Relaxed structures from a DFT study of an O vacancy near the interface of SiO2 on the polar faces of 4H-SiC (model 3)

They can include metastable forms and reference structures, such as a clean host or a free molecule. Learned potentials proposed many of the starting structures, and made any amorphous part.

A reaction's end (C91H10O61Si119), relaxed in r2SCAN:
281
Lattice="11.0972 0 0 -0.4268 11.089 0 -0.2774 0.1456 26.3739" pbc="T T T"
C 8.031 0.803 0.641
C 4.117 4.502 0.626
C 3.304 7.484 0.554
C 8.523 8.904 0.574
C 0.056 0.078 0.656
C 5.025 1.539 0.712
C 10.143 3.026 0.712
C 7.122 3.767 0.683
C 1.168 5.223 0.733
C 6.32 6.715 0.748
C 0.36 8.155 0.721
C 5.505 9.668 0.661
C 1.988 2.215 0.802
C 9.307 5.946 0.798
C 2.426 10.423 0.802
Si 9.781 1.278 1.23
Si 10.218 9.432 1.239
Si 6.736 2.029 1.313
Si 3.732 2.768 1.277
Si 0.735 3.513 1.346
Si 8.848 4.235 1.317
Si 5.847 4.991 1.308
Si 2.874 5.749 1.261
Si -0.093 6.45 1.346
Si 8.041 7.199 1.318
Si 5.026 7.953 1.277
Si 2.046 8.659 1.319
Si 7.218 10.15 1.26
Si 4.196 10.898 1.279
Si 1.628 0.544 1.596
C 9.741 1.278 3.163
C 6.736 2.02 3.193
C 3.735 2.766 3.186
C 0.752 3.507 3.23
C 8.859 4.231 3.208
C 5.863 4.982 3.193
C 2.891 5.737 3.17
C -0.088 6.462 3.229
C 8.023 7.209 3.203
C 5.017 7.945 3.175
C 2.047 8.668 3.215
C 10.168 9.421 3.167
C 7.191 10.148 3.161
C 4.174 10.89 3.186
C 1.617 0.541 3.384
Si 6.321 0.285 3.809
Si 8.45 2.504 3.822
Si 5.448 3.256 3.823
Si 2.465 4.008 3.828
Si 7.583 5.474 3.824
Si 4.591 6.221 3.821
Si 1.617 6.95 3.849
Si 9.731 7.702 3.834
Si 6.736 8.432 3.814
Si 3.747 9.169 3.837
Si 8.892 10.646 3.814
Si 3.349 1.046 3.876
Si 0.317 1.794 3.886
Si 10.569 4.741 3.85
Si 0.759 9.879 3.886
C 6.315 0.286 5.711
C 8.448 2.508 5.72
C 5.454 3.254 5.717
C 2.47 4.003 5.728
C 10.579 4.743 5.743
C 7.586 5.476 5.72
C 4.595 6.218 5.718
C 1.619 6.953 5.744
C 9.728 7.7 5.735
C 6.73 8.429 5.714
C 3.744 9.171 5.735
C 8.88 10.643 5.722
C 3.335 1.042 5.759
C 0.329 1.787 5.766
C 0.76 9.896 5.774
Si 6.736 2.016 6.335
Si 8.871 4.242 6.345
Si 5.875 4.985 6.341
Si 8.017 7.203 6.346
Si 7.17 10.145 6.346
Si 1.615 0.547 6.382
Si 9.722 1.279 6.363
Si 3.749 2.772 6.36
Si 0.764 3.515 6.374
Si 2.895 5.724 6.365
Si -0.089 6.469 6.37
Si 5.023 7.938 6.354
Si 2.044 8.671 6.387
Si 10.149 9.414 6.385
Si 4.183 10.89 6.363
C 9.725 1.276 8.242
C 6.73 2.014 8.219
C 3.742 2.771 8.242
C 8.879 4.246 8.228
C 5.871 4.985 8.227
C 8.023 7.203 8.235
C 5.02 7.934 8.246
C 7.168 10.139 8.239
C 4.174 10.89 8.249
C 1.612 0.55 8.28
C 0.768 3.512 8.263
C 2.89 5.725 8.257
C -0.084 6.476 8.264
C 2.042 8.676 8.281
C 10.152 9.419 8.282
Si 7.163 3.751 8.827
Si 10.997 0.054 8.918
Si 8.017 0.779 8.852
Si 5.013 1.534 8.861
Si 2.047 2.28 8.907
Si 10.153 3 8.865
Si 4.16 4.489 8.88
Si 1.187 5.24 8.903
Si 9.307 5.979 8.871
Si 6.317 6.712 8.859
Si 3.315 7.44 8.911
Si 0.336 8.197 8.933
Si 8.452 8.915 8.908
Si 5.456 9.656 8.874
Si 2.467 10.401 8.903
C 8.01 0.768 10.727
C 5.002 1.534 10.746
C 10.154 2.992 10.746
C 7.167 3.753 10.692
C 6.325 6.715 10.74
C -0.108 0.064 10.832
C 2.05 2.287 10.818
C 4.152 4.489 10.775
C 1.183 5.243 10.806
C 9.324 5.984 10.759
C 3.306 7.434 10.824
C 8.461 8.906 10.826
C 5.452 9.649 10.763
C 2.463 10.406 10.8
C 0.341 8.211 10.858
Si 6.729 2.02 11.279
Si 8.886 4.246 11.305
Si 5.881 4.985 11.304
Si 1.613 0.559 11.432
Si 9.673 1.292 11.421
Si 0.745 3.516 11.406
Si 8.03 7.16 11.433
Si 5.03 7.918 11.39
Si 7.161 10.139 11.387
Si 4.179 10.891 11.384
Si 3.767 2.778 11.46
Si 2.88 5.704 11.472
Si -0.08 6.479 11.46
Si 2.056 8.698 11.485
Si 10.153 9.439 11.512
C 6.724 2.001 13.09
C 8.912 4.259 13.129
C 5.864 4.99 13.122
C 1.612 0.591 13.316
C 9.62 1.305 13.348
C 0.716 3.523 13.288
C 5.035 7.883 13.268
C 7.145 10.117 13.267
C 4.197 10.887 13.269
C 3.799 2.783 13.443
C 2.876 5.681 13.438
C -0.056 6.491 13.385
C 8.033 7.115 13.363
C 2.086 8.726 13.422
C 10.156 9.467 13.483
Si 6.327 0.341 13.776
Si 0.247 1.799 13.838
Si 6.746 8.358 13.849
Si 3.367 1.026 13.913
Si 8.291 2.658 13.857
Si 5.655 3.303 13.888
Si 10.519 4.762 13.889
Si 7.544 5.269 13.881
Si 4.644 6.138 13.877
Si 2.397 3.918 14.038
Si 1.66 7.001 14.035
Si 9.721 7.688 14.018
Si 3.86 9.166 13.96
Si 8.779 10.674 14.011
Si 0.811 9.996 14.064
C 7.171 3.732 15.109
O 6.439 0.575 15.394
O 3.43 0.84 15.537
O 0.1 1.869 15.451
O 10.209 4.817 15.522
O 4.88 5.918 15.491
H 9.706 7.652 15.502
O 6.707 8.26 15.476
O 4.226 9.154 15.594
O 8.447 10.722 15.649
O 2.062 3.637 15.672
O 1.792 7.206 15.671
O 1.017 10.243 15.71
H 7.176 3.724 16.195
Si 1.028 2.646 16.517
Si 5.546 8.754 16.495
Si 7.093 11.131 16.474
Si 2.406 0.163 16.59
Si 10.522 4.869 17.109
Si 4.721 6.041 17.091
Si 1.876 6.749 17.223
O 1.715 1.443 17.332
O 6.288 9.962 17.284
O 7.854 1.217 17.518
O 0.026 3.423 17.52
O 3.18 5.849 17.48
O 0.591 5.875 17.481
O 5.195 7.542 17.505
O 2.718 10.526 17.815
O 5.522 4.893 17.881
O 9.338 5.435 18.061
O 1.855 7.84 18.418
Si 7.553 1.66 19.027
O 7.026 3.189 19.108
Si 5.728 4.14 19.301
O 10.55 7.559 19.424
Si 2.544 10.552 19.426
Si 9.594 6.232 19.477
O 6.439 0.702 19.735
O 4.45 3.232 19.728
Si 0.927 8.191 19.713
O 1.13 9.813 19.82
O 8.937 1.52 19.864
O 8.143 6.744 19.939
O 3.004 0.974 20.035
O 3.797 9.664 19.957
O 6.015 5.26 20.439
O 5.869 7.938 20.428
O 10.23 5.13 20.492
Si 3.766 2.199 20.792
Si 6.778 6.651 20.786
Si 4.769 8.958 21.034
O 1.392 7.616 21.168
Si 6.187 0.623 21.35
Si 8.993 1.542 21.477
H 9.487 8.482 21.526
O 4.905 1.522 21.727
O 2.791 3.032 21.775
O 5.551 10.168 21.796
O 7.485 1.297 22.04
O 9.56 2.966 21.956
Si 10.242 4.429 21.951
O 3.855 8.084 22.026
O 9.864 0.294 22.051
O 2.813 5.669 22.08
H 9.851 8.291 22.142
Si 2.505 7.247 22.284
O 7.151 6.662 22.366
O 0.628 4.27 22.535
Si 2.232 4.27 22.652
O 9.424 5.388 22.949
Si 8.129 6.131 23.53
Si 9.588 11.05 23.621
O 2.085 7.571 23.855
O 0.426 0.378 24.01
O 2.626 4.219 24.235
O 9.304 9.565 24.154
O 8.972 0.819 24.477
O 7.353 5.154 24.521
O 8.656 7.273 24.535
O 7.302 2.567 24.635
O 4.092 9.037 24.628
O 6.252 0.186 24.685
O 5.137 3.879 24.677
O 4.144 6.333 24.75
O 6.683 8.899 24.652
Si 3.259 7.687 25.024
Si 3.873 4.764 25.13
Si 8.239 8.74 25.071
Si 7.545 1.081 25.167
Si 6.662 3.901 25.214
Si 5.415 9.77 25.192
Si 0.923 0.539 25.523
O 1.46 2.084 25.742
O 1.794 10.623 25.735
H 4.734 1.683 25.988
H 9.904 3.217 25.988
H 0.84 5.351 26.008
H 6.06 6.841 26.027
H 0.121 8.259 25.997
H 9.068 6.085 26.085

A reaction's end (C91H10O61Si119), relaxed in r2SCAN:
281
Lattice="11.0972 0 0 -0.4268 11.089 0 -0.2774 0.1456 26.3739" pbc="T T T"
C 4.123 4.48 0.604
C 3.304 7.482 0.559
C 0.029 0.04 0.707
C 8.037 0.781 0.659
C 5.027 1.526 0.706
C 10.131 3.015 0.727
C 7.136 3.76 0.679
C 1.156 5.219 0.739
C 5.525 9.657 0.676
C 1.959 2.179 0.757
C 9.284 5.974 0.814
C 6.322 6.708 0.776
C 0.334 8.16 0.774
C 2.418 10.405 0.818
C 8.455 8.927 0.958
Si 3.715 2.744 1.247
Si 2.873 5.736 1.249
Si 9.773 1.262 1.262
Si 6.737 2.021 1.311
Si 0.728 3.497 1.336
Si 8.848 4.242 1.327
Si 5.849 4.977 1.306
Si 5.027 7.947 1.294
Si 2.036 8.648 1.344
Si 4.193 10.884 1.278
Si -0.107 6.45 1.367
Si 8.016 7.189 1.431
Si 10.2 9.424 1.367
Si 7.178 10.176 1.399
Si 1.618 0.528 1.602
C 9.73 1.267 3.192
C 6.726 2.015 3.2
C 3.719 2.753 3.17
C 0.746 3.493 3.228
C 8.852 4.227 3.222
C 5.856 4.971 3.198
C 2.886 5.726 3.167
C 5.011 7.939 3.195
C 2.041 8.658 3.24
C 4.165 10.882 3.196
C -0.099 6.452 3.251
C 8.005 7.182 3.292
C 10.171 9.415 3.263
C 7.155 10.169 3.266
C 1.608 0.531 3.394
Si 8.44 2.499 3.837
Si 5.433 3.248 3.822
Si 2.457 3.998 3.826
Si 4.583 6.211 3.829
Si 6.294 0.295 3.859
Si 3.337 1.038 3.88
Si 0.31 1.785 3.899
Si 10.563 4.729 3.863
Si 7.57 5.453 3.865
Si 1.61 6.938 3.862
Si 9.723 7.686 3.887
Si 6.72 8.426 3.866
Si 3.74 9.162 3.855
Si 0.76 9.873 3.929
Si 8.879 10.644 3.872
C 8.436 2.501 5.738
C 5.44 3.248 5.723
C 2.46 3.995 5.731
C 4.586 6.21 5.729
C 6.295 0.29 5.75
C 3.324 1.037 5.768
C 0.319 1.78 5.782
C 10.57 4.732 5.758
C 7.574 5.458 5.755
C 1.611 6.944 5.759
C 9.72 7.688 5.777
C 6.717 8.422 5.756
C 3.737 9.166 5.754
C 0.758 9.892 5.808
C 8.87 10.639 5.766
Si 1.607 0.544 6.402
Si 9.713 1.276 6.386
Si 6.721 2.016 6.356
Si 3.738 2.766 6.369
Si 0.756 3.507 6.386
Si 8.863 4.231 6.367
Si 5.861 4.974 6.359
Si 2.886 5.715 6.376
Si -0.095 6.458 6.392
Si 8.006 7.191 6.375
Si 5.01 7.93 6.376
Si 2.038 8.662 6.407
Si 10.143 9.408 6.415
Si 7.154 10.144 6.376
Si 4.167 10.887 6.386
C 6.72 2.014 8.239
C 8.872 4.239 8.248
C 5.859 4.978 8.244
C 1.602 0.546 8.298
C 9.716 1.274 8.263
C 3.731 2.765 8.253
C 0.76 3.506 8.277
C 2.881 5.718 8.269
C -0.091 6.468 8.284
C 8.013 7.195 8.259
C 5.007 7.927 8.265
C 2.033 8.668 8.299
C 10.144 9.413 8.307
C 7.156 10.135 8.264
C 4.159 10.885 8.268
Si 7.154 3.747 8.844
Si 10.987 0.051 8.936
Si 8.008 0.777 8.869
Si 5.002 1.53 8.876
Si 2.038 2.275 8.922
Si 10.146 2.996 8.883
Si 4.15 4.483 8.893
Si 1.179 5.232 8.918
Si 9.299 5.972 8.889
Si 6.306 6.706 8.876
Si 3.304 7.432 8.927
Si 8.442 8.909 8.926
Si 5.443 9.651 8.889
Si 2.454 10.395 8.92
Si 0.328 8.189 8.95
C 8 0.766 10.742
C 7.159 3.751 10.708
C 10.98 0.06 10.848
C 4.991 1.531 10.76
C 2.041 2.284 10.832
C 10.146 2.988 10.763
C 4.142 4.485 10.787
C 1.173 5.237 10.819
C 9.315 5.978 10.776
C 6.314 6.71 10.754
C 3.295 7.429 10.838
C 8.453 8.9 10.841
C 5.439 9.646 10.774
C 2.45 10.402 10.815
C 0.333 8.205 10.873
Si 6.719 2.018 11.291
Si 8.878 4.242 11.322
Si 5.871 4.981 11.316
Si 1.602 0.555 11.446
Si 9.664 1.288 11.436
Si 0.737 3.512 11.421
Si 8.02 7.155 11.446
Si 5.02 7.916 11.398
Si 7.151 10.134 11.393
Si 4.166 10.887 11.394
Si 3.757 2.776 11.472
Si 2.869 5.699 11.482
Si -0.089 6.474 11.473
Si 2.046 8.694 11.499
Si 10.146 9.433 11.524
C 6.713 1.998 13.102
C 8.904 4.255 13.146
C 5.854 4.987 13.132
C 1.602 0.59 13.331
C 0.707 3.52 13.303
C 5.025 7.884 13.272
C 7.136 10.11 13.268
C 4.184 10.883 13.276
C 9.611 1.3 13.363
C 2.863 5.679 13.443
C -0.064 6.489 13.396
C 8.024 7.111 13.375
C 2.077 8.724 13.435
C 3.789 2.784 13.452
C 10.151 9.461 13.49
Si 6.316 0.332 13.771
Si 3.358 1.028 13.919
Si 0.236 1.798 13.854
Si 8.28 2.654 13.871
Si 5.644 3.301 13.899
Si 10.512 4.761 13.9
Si 7.533 5.266 13.893
Si 4.63 6.142 13.869
Si 6.736 8.354 13.854
Si 2.388 3.917 14.049
Si 1.65 6.999 14.045
Si 9.713 7.685 14.028
Si 3.85 9.163 13.969
Si 8.773 10.662 14.007
Si 0.805 9.995 14.077
C 7.159 3.728 15.12
O 6.421 0.541 15.388
O 3.423 0.856 15.543
O 0.088 1.875 15.469
O 10.214 4.832 15.535
O 4.852 5.946 15.481
H 9.699 7.652 15.512
O 6.697 8.259 15.481
O 4.216 9.147 15.604
O 8.445 10.682 15.642
O 2.053 3.642 15.685
O 1.783 7.203 15.683
O 1.018 10.247 15.724
H 7.164 3.722 16.205
Si 1.018 2.653 16.533
Si 5.538 8.75 16.503
Si 7.089 11.102 16.45
Si 2.405 0.175 16.597
Si 10.524 4.893 17.119
Si 4.709 6.048 17.076
Si 1.876 6.766 17.239
O 1.707 1.448 17.347
O 6.288 9.954 17.292
O 7.868 1.225 17.438
O 0.019 3.442 17.533
O 0.591 5.896 17.516
O 3.177 5.861 17.498
O 5.197 7.537 17.516
O 5.522 4.866 17.794
O 2.752 10.546 17.806
O 9.34 5.5 18.051
O 1.863 7.867 18.425
Si 7.582 1.671 18.939
O 7.041 3.19 19.025
Si 5.738 4.128 19.213
Si 9.664 6.318 19.445
O 10.535 7.702 19.405
Si 2.607 10.558 19.418
O 6.514 0.689 19.68
O 8.992 1.585 19.732
O 4.475 3.216 19.653
Si 0.94 8.252 19.716
O 1.18 9.864 19.826
O 3.852 9.641 19.919
O 8.216 6.719 20.011
O 3.096 0.963 20.053
O 6.008 5.264 20.328
O 10.488 5.276 20.39
O 5.93 7.93 20.45
Si 3.861 2.202 20.77
Si 6.799 6.605 20.76
Si 4.809 8.95 21.018
O 1.387 7.668 21.174
Si 6.288 0.614 21.297
Si 9.044 1.764 21.328
O 5.048 1.572 21.681
O 9.315 3.295 21.688
O 2.907 3.042 21.76
Si 10.342 4.527 21.812
O 5.588 10.176 21.765
O 10.215 0.892 21.994
O 7.634 1.237 21.957
O 3.877 8.075 21.996
O 2.75 5.683 22.086
O 7.104 6.467 22.348
Si 2.505 7.275 22.281
O 0.658 4.103 22.454
Si 2.265 4.237 22.629
O 9.607 5.52 22.826
O 8.93 9.671 22.856
Si 9.573 11.105 23.316
Si 8.229 6.056 23.423
O 2.122 7.617 23.855
O -0.087 11.117 24.056
O 2.696 4.171 24.206
O 8.748 7.348 24.215
Si 8.414 8.898 24.196
O 8.955 0.574 24.426
O 7.625 5.084 24.538
O 5.263 3.959 24.637
O 4.211 8.984 24.631
O 6.84 9.001 24.6
O 6.245 0.203 24.703
O 7.418 2.53 24.652
O 4.151 6.325 24.743
Si 3.292 7.689 25.031
Si 3.933 4.75 25.107
Si 7.591 1.023 25.172
Si 6.779 3.891 25.203
H 9.347 9.451 25.166
Si 5.507 9.762 25.199
Si 0.844 0.406 25.535
O 1.38 1.976 25.705
O 1.764 10.55 25.757
H 4.75 1.656 25.982
H 9.885 3.195 26.003
H 0.818 5.357 26.014
H 9.003 6.172 26.098
H 6.123 6.864 26.056
H 0.062 8.29 26.05
H 8.128 9.051 26.264

A reaction's end (C91H10O61Si119), relaxed in HSE06:
281
Lattice="11.0972 0 0 -0.4268 11.089 0 -0.2774 0.1456 26.3739" pbc="T T T"
C 4.112 4.498 0.637
C 3.297 7.482 0.57
C 8.519 8.901 0.586
C 0.052 0.075 0.68
C 8.029 0.798 0.665
C 5.023 1.537 0.729
C 10.139 3.023 0.733
C 7.12 3.766 0.698
C 0.356 8.153 0.74
C 5.5 9.664 0.685
C 1.981 2.209 0.809
C 1.163 5.221 0.752
C 9.303 5.946 0.815
C 6.315 6.712 0.766
C 2.419 10.423 0.813
Si 9.778 1.275 1.252
Si 6.733 2.028 1.329
Si 3.725 2.764 1.29
Si 8.845 4.234 1.335
Si 5.841 4.988 1.321
Si 2.87 5.747 1.276
Si 8.037 7.198 1.335
Si 5.019 7.949 1.295
Si 2.042 8.659 1.338
Si 10.213 9.429 1.257
Si 7.215 10.145 1.278
Si 4.19 10.895 1.296
Si 0.732 3.509 1.365
Si -0.097 6.449 1.365
Si 1.626 0.542 1.616
C 9.738 1.276 3.179
C 6.734 2.018 3.207
C 3.731 2.764 3.196
C 0.75 3.504 3.245
C 8.857 4.23 3.222
C 5.859 4.979 3.204
C 2.888 5.735 3.182
C -0.091 6.461 3.244
C 8.019 7.208 3.216
C 5.013 7.942 3.19
C 2.044 8.666 3.23
C 10.164 9.419 3.181
C 7.189 10.145 3.175
C 4.171 10.888 3.2
C 1.614 0.539 3.402
Si 6.318 0.283 3.819
Si 8.448 2.502 3.833
Si 5.445 3.254 3.832
Si 2.463 4.007 3.838
Si 7.58 5.472 3.833
Si 4.588 6.219 3.832
Si 9.727 7.7 3.845
Si 6.732 8.43 3.825
Si 3.744 9.168 3.849
Si 8.888 10.644 3.827
Si 3.347 1.045 3.887
Si 0.314 1.792 3.899
Si 10.566 4.739 3.861
Si 1.615 6.948 3.86
Si 0.755 9.877 3.898
C 6.314 0.284 5.718
C 8.447 2.507 5.728
C 5.452 3.253 5.723
C 2.469 4.002 5.735
C 7.584 5.474 5.727
C 4.593 6.216 5.725
C 9.726 7.699 5.742
C 6.727 8.427 5.721
C 3.742 9.17 5.743
C 8.878 10.641 5.729
C 3.334 1.041 5.767
C 0.327 1.786 5.776
C 10.577 4.742 5.75
C 1.617 6.952 5.751
C 0.757 9.894 5.782
Si 6.734 2.014 6.338
Si 8.87 4.241 6.348
Si 5.873 4.983 6.344
Si 8.015 7.201 6.349
Si 1.614 0.546 6.387
Si 9.721 1.277 6.367
Si 3.748 2.771 6.365
Si 0.763 3.514 6.378
Si 2.893 5.723 6.37
Si -0.09 6.468 6.374
Si 5.021 7.936 6.358
Si 2.042 8.669 6.392
Si 10.147 9.413 6.391
Si 7.168 10.144 6.351
Si 4.181 10.889 6.368
C 9.724 1.274 8.243
C 6.729 2.013 8.22
C 3.741 2.77 8.243
C 8.879 4.245 8.228
C 5.87 4.984 8.227
C 8.022 7.202 8.235
C 5.019 7.933 8.247
C 7.168 10.137 8.24
C 1.612 0.549 8.282
C 0.768 3.511 8.265
C 2.89 5.724 8.257
C -0.083 6.476 8.265
C 2.041 8.675 8.283
C 10.152 9.418 8.284
C 4.173 10.888 8.25
Si 8.017 0.777 8.849
Si 7.163 3.749 8.822
Si 10.997 0.054 8.917
Si 5.012 1.533 8.859
Si 2.047 2.279 8.907
Si 10.153 2.999 8.861
Si 4.159 4.488 8.878
Si 1.187 5.239 8.902
Si 9.307 5.978 8.867
Si 6.317 6.711 8.855
Si 3.314 7.439 8.91
Si 0.336 8.196 8.933
Si 8.452 8.914 8.907
Si 5.456 9.655 8.872
Si 2.467 10.4 8.903
C 8.011 0.766 10.72
C 5.002 1.533 10.741
C 10.156 2.99 10.739
C 7.169 3.753 10.684
C 6.326 6.714 10.731
C -0.107 0.064 10.827
C 2.052 2.288 10.813
C 4.151 4.489 10.769
C 1.184 5.243 10.801
C 9.326 5.984 10.751
C 3.306 7.434 10.82
C 8.463 8.904 10.821
C 5.452 9.648 10.758
C 2.464 10.406 10.797
C 0.343 8.211 10.854
Si 6.73 2.019 11.265
Si 8.888 4.246 11.293
Si 5.881 4.985 11.29
Si 1.614 0.559 11.424
Si 9.673 1.292 11.414
Si 0.746 3.516 11.397
Si 8.031 7.158 11.423
Si 5.032 7.916 11.38
Si 7.163 10.138 11.378
Si 4.181 10.891 11.378
Si 3.769 2.777 11.455
Si 2.881 5.703 11.466
Si -0.079 6.479 11.453
Si 2.057 8.698 11.479
Si 10.155 9.439 11.505
C 6.725 1.999 13.073
C 8.917 4.259 13.114
C 5.865 4.99 13.104
C 1.614 0.594 13.305
C 9.618 1.307 13.338
C 0.717 3.525 13.277
C 8.036 7.109 13.348
C 5.037 7.88 13.255
C 7.148 10.114 13.255
C 4.202 10.887 13.261
C 3.805 2.784 13.433
C 2.876 5.68 13.427
C -0.053 6.493 13.374
C 2.091 8.728 13.413
C 10.159 9.468 13.468
Si 6.334 0.34 13.765
Si 0.247 1.802 13.823
Si 8.29 2.66 13.837
Si 6.75 8.354 13.83
Si 3.369 1.026 13.902
Si 5.659 3.304 13.867
Si 10.52 4.765 13.879
Si 7.545 5.266 13.859
Si 4.646 6.136 13.862
Si 3.866 9.165 13.947
Si 2.398 3.916 14.022
Si 1.661 7.003 14.025
Si 9.722 7.688 14
Si 8.782 10.673 13.995
Si 0.814 9.999 14.051
C 7.171 3.733 15.081
O 6.46 0.58 15.38
O 0.1 1.874 15.434
O 3.43 0.838 15.524
O 10.208 4.827 15.511
O 4.884 5.912 15.474
H 9.701 7.657 15.482
O 6.719 8.253 15.454
O 4.243 9.149 15.575
O 8.458 10.716 15.631
O 2.062 3.635 15.652
O 1.789 7.211 15.66
O 1.018 10.249 15.695
H 7.174 3.726 16.166
Si 1.028 2.65 16.496
Si 5.561 8.746 16.471
Si 7.108 11.125 16.458
Si 2.402 0.168 16.576
Si 10.527 4.876 17.095
Si 4.727 6.04 17.072
Si 1.877 6.757 17.211
O 1.713 1.45 17.311
O 6.302 9.954 17.257
O 7.877 1.197 17.514
O 0.029 3.429 17.497
O 0.598 5.877 17.465
O 3.186 5.867 17.462
O 5.215 7.535 17.481
O 2.706 10.534 17.807
O 5.516 4.887 17.865
O 9.352 5.442 18.057
O 1.851 7.837 18.414
Si 7.567 1.654 19.015
O 7.027 3.177 19.072
Si 5.735 4.132 19.279
O 10.556 7.562 19.424
Si 2.548 10.553 19.419
Si 9.6 6.237 19.473
O 6.457 0.699 19.724
O 4.461 3.227 19.714
Si 0.932 8.192 19.713
O 1.139 9.812 19.817
O 8.943 1.529 19.865
O 8.149 6.75 19.933
O 3.803 9.663 19.943
O 3.009 0.974 20.028
O 6.036 5.248 20.415
O 5.864 7.918 20.448
O 10.232 5.138 20.492
Si 3.775 2.2 20.779
Si 6.788 6.637 20.784
Si 4.768 8.957 21.027
O 1.392 7.622 21.169
Si 6.195 0.622 21.334
H 9.472 8.637 21.442
Si 8.993 1.558 21.478
O 4.913 1.518 21.707
O 2.814 3.045 21.764
O 5.558 10.169 21.774
O 9.547 2.987 21.95
Si 10.254 4.436 21.946
O 7.485 1.3 22.029
O 3.844 8.105 22.026
O 9.867 0.325 22.072
O 2.808 5.683 22.09
H 9.798 8.419 22.072
Si 2.502 7.261 22.29
O 7.17 6.621 22.36
O 0.642 4.251 22.515
Si 2.244 4.272 22.646
O 9.464 5.406 22.955
Si 8.151 6.117 23.533
Si 9.573 11.057 23.638
O 2.086 7.582 23.861
O 0.413 0.357 24.04
O 9.261 9.571 24.148
O 2.638 4.213 24.228
O 8.971 0.831 24.504
O 7.4 5.12 24.521
O 8.649 7.269 24.54
O 6.263 0.163 24.71
O 7.268 2.546 24.658
O 5.147 3.909 24.688
O 6.665 8.87 24.682
O 4.084 9.039 24.654
O 4.128 6.337 24.769
Si 3.249 7.69 25.039
Si 3.87 4.767 25.139
Si 8.226 8.731 25.081
Si 7.541 1.071 25.194
Si 6.667 3.899 25.227
Si 5.412 9.757 25.219
Si 0.912 0.534 25.548
O 1.448 2.077 25.769
O 1.786 10.628 25.767
H 4.736 1.679 26.006
H 9.901 3.211 26.011
H 0.834 5.346 26.029
H 6.052 6.841 26.046
H 0.116 8.257 26.017
H 9.061 6.09 26.102
